First-principles data

formula  symmetry  theory  result  experimental value
α-Zn$_3$P$_2$  P4$_2$/nmc, No. 137  hybrid DFT (HSE06)  calculated E$_{gap}$ 1.2 eV  band gap = 1.5 eV
PtCo$_2$Sc$_3$  P4/mmm, No. 123  DFT (r2SCAN)  Bader volume averaged over Sc sites 10.6 Å^3; Bader volume averaged over Co sites 20.6 Å^3; Bader volume averaged over Pt sites 24.9 Å^3  -
Pt$_4$PdRh$_4$  I4/mmm, No. 139  DFT (r2SCAN)  reflectivity (450 nm) 72 %; reflectivity (550 nm) 77 %; reflectivity (633 nm) 78 %; reflectivity (650 nm) 78 %  -
Zr3PtP  Cmcm  DFT (r2SCAN)  ε$_1$ at 633 nm -5.4; imaginary part of the dielectric function at 633 nm 21  -